Simulation summary

Within HSE06+D3(BJ), InBi2Te4 (No. 166) (R-3m ordering, 20% unlike pairs) is found to have a computed band gap of 0.00 eV.
Within HLE17, AlGaS2 (Cm) is found to have a computed band gap of 2.63 eV.
BaYCu2Sn2 (No. 164) (in the BaYCu2Pb2 lattice) was studied in SCAN, where its density of states within about 0.2 eV of the Fermi level equals 0.422 states/eV per atom.
Within PBEsol+DMFT, Nb2MnAu9 (P4/mmm) is found to have a largest lasting moment of a d shell in the paramagnet of 3.821 μB and a largest instantaneous moment of a d shell of 3.882 μB.
Within DFT-r2SCAN, Pb2Cd3SeTe4 (No. 8) is found to have a hole mass (harmonic mean over directions) of 1.051 m_e.
Within r²SCAN0, BaSrIn2Al2Te8 (No. 89) is found to have a computed band gap of 2.45 eV.
V2Pd3Pt3 (No. 69) was studied in DFT-r2SCAN, where its spin polarisation near the Fermi level equals 65.71 %, its shear modulus (Hill average) equals 100.3 GPa, its Young's modulus (Hill average) equals 260.5 GPa, its largest spin moment on one atom equals 1.710 μB, its Poisson's ratio (Hill average) equals 0.298 and its longitudinal speed of sound in a polycrystal equals 4.949 km/s.
Within rVV10, C10H6O6 (C2/c) (at 3 GPa) is found to have a lowest optical phonon at the zone centre (negative if imaginary) of 75.12 cm⁻¹.
hexagonal diamond (C) was studied in DFT (LDA), where its computed band gap equals 3.02 eV. When C (phase not stated) is measured, the band gap is 5.5 eV (293 K, insulating carbon).
Within DFT-PBEsol, CsNaMg2P2 (P4mm) is found to have an elastic constant C13 of 13.11 GPa, an elastic constant C33 of 26.98 GPa, an elastic constant C44 of 6.26 GPa, a Poisson's ratio (Hill average) of 0.260, a longitudinal speed of sound in a polycrystal of 3.871 km/s and a transverse speed of sound in a polycrystal of 2.204 km/s.
Within DFT-PBEsol, Na2CuCl3 (No. 139) is found to have a lowest optical phonon at the zone centre (negative if imaginary) of -99.75 cm⁻¹, a mean electronic relative permittivity of 3.682 and a long-wavelength refractive index (mean over directions) of 1.919.
In4NSb3 (I-42m) was studied in DFT-PBEsol, where its energy of formation equals 0.04 eV per atom.
Pt5Ni3 (I-4m2) was studied in HSEsol, where its net moment equals 0.61 μB per atom.
NiSnBi (No. 166) was studied in r²SCAN+rVV10, where its density of states within about 0.2 eV of the Fermi level equals 0.331 states/eV per atom.
CS2 (No. 62) was studied in r²SCAN+D3(BJ), where its energy of formation equals 0.19 eV per atom.
Ta4NbV3Fe4 (No. 10) was studied in PET-OMat-S (machine-learned potential), where its energy of formation equals -0.16 eV per atom.